First-principles data

With HSE06, we obtain for Ge at the Ga position next to a vacant O site in β-Ga2O3 [C2/m, no. 12] a spin magnetic moment in the +1 charge state of 0 μ_B.